DFT results

| crystal | system | functional | remark | log10(k/s⁻¹) from the adsorbed state at 250 °C |
|---|---|---|---|---|
| amorphous SiO2 after drying, with exposed, strained Si and a free OH coverage of 1.4 per nm² | reaction O-H* + Ge2H6 → O-GeH2(GeH3)* + H2, 1.45 nm² cell, gas at 10 Pa | transition-state theory on rev-vdW-DF2//r²SCAN+rVV10 | this method missed its lab check on sticking probabilities; one patch of a glass that a learned potential made; the slab has a lower form; with estimated vibrations | -6.1 |